Calculated properties

Mo5 P1 Si2 (I4/mcm, no. 140) was studied in PBE, where its formation energy from the elements equals -0.36 eV atom⁻¹.
Within r2SCAN+U, double perovskite Ca2CrOsO6 is found to have a formation energy from the elements of -2.48 eV atom⁻¹.
Cd2 Cl1 P3 (C2/c, no. 15) was studied in r2SCAN, where its formation energy from the elements equals -0.49 eV atom⁻¹.
Within r2SCAN+U+rVV10, O1-CoO2 (P-3m1) is found to have a formation energy from the elements of -0.81 eV atom⁻¹.
Within r2SCAN+D4, Ag2 C1 O3 (P2_1/m, no. 11) is found to have a formation energy from the elements of -0.87 eV atom⁻¹. As measured, it has a formation enthalpy of -505.8 kJ/mol, or -0.8737 eV/atom (298 K).
Ce1 H1 N1 (F-43m, no. 216) was studied in PBEsol, where its formation energy from the elements equals -1.08 eV atom⁻¹.
H1 Lu1 O1 (F-43m, no. 216) was studied in r2SCAN+rVV10, where its formation energy from the elements equals -2.52 eV atom⁻¹.
orthorhombic Ba2SiO4 (Pnma, no. 62) was studied in HSE06, where its formation energy from the elements equals -3.09 eV atom⁻¹. Measurements on it find a formation enthalpy of -2287.8 kJ/mol (298 K).
potassium copper zinc telluride (K2CuZnTe4) (I-4m2, no. 119) was studied in r2SCAN, where its formation energy from the elements equals -0.66 eV atom⁻¹.
Ba1 S3 Si1 (P2_12_12_1, no. 19) was studied in r2SCAN+rVV10, where its formation energy from the elements equals -1.57 eV atom⁻¹.
Within r2SCAN, SrFeO3 (C2/m) is found to have a formation energy from the elements of -2.20 eV atom⁻¹.
Within r2SCAN+rVV10, I1 Lu1 O1 (P4/nmm, no. 129) is found to have a formation energy from the elements of -2.95 eV atom⁻¹.
lanthanum nickel carbide (LaNiC2) (Cmcm, no. 63) was studied in r2SCAN, where its formation energy from the elements equals -0.34 eV atom⁻¹.
Within r2SCAN+rVV10, (H3O)Cl·H2O (P2_1, no. 4) is found to have a formation energy from the elements of -1.00 eV atom⁻¹.
Within PBE, Al1 O4 Sb1 (I4_1md, no. 109) is found to have a formation energy from the elements of -2.03 eV atom⁻¹.
lithium gallium oxide (LiGaO2) (I4_1/amd, no. 141) was studied in r2SCAN, where its formation energy from the elements equals -2.16 eV atom⁻¹.
Within r2SCAN, Cu1 Ga3 P2 Se2 (P-4m2, no. 115) is found to have a formation energy from the elements of -0.54 eV atom⁻¹.
Within r2SCAN+U, nickel technetium oxide (NiTcO3) (Pnna, no. 52) is found to have a formation energy from the elements of -1.49 eV atom⁻¹.
Within r2SCAN, tin antimonide (SnSb2) (P-3m1, no. 164) is found to have a formation energy from the elements of 0.06 eV atom⁻¹.
actinium copper oxide (Ac2Cu2O5) (Pmmm, no. 47) was studied in r2SCAN, where its formation energy from the elements equals -2.36 eV atom⁻¹.
Within r2SCAN, the K-Ca-Bi compound KCaBi (P4/nmm, no. 129) is found to have a formation energy from the elements of -0.88 eV atom⁻¹.
potassium osmium iodide (K2OsI6) (P4/mnc, no. 128) was studied in r2SCAN+rVV10, where its formation energy from the elements equals -0.70 eV atom⁻¹.
H2BAsO5 (P1) was studied in r2SCAN+rVV10, where its formation energy from the elements equals -1.55 eV atom⁻¹.
Within r2SCAN, sodium iron oxide (Na2FeO3) (C2/c, no. 15) is found to have a formation energy from the elements of -1.67 eV atom⁻¹.